[r2SCAN meta-GGA] monoclinic NiPdSi2(011) in P21/m, no. 11, nonmagnetic calculation: surface energy per unit area = 1.42 J/m^2
[r2SCAN meta-GGA] tetragonal Cu7AuP8N16(100) in I-4, no. 82: surface energy per unit area = 1.57 J/m^2
[r2SCAN meta-GGA] YGa31O48 in P1, (101) surface: surface energy per unit area = 1.31 J/m^2
[r2SCAN+rVV10] rhombohedral Pb2TeSe(10-11) in R-3m, no. 166: surface energy per unit area = 0.47 J/m^2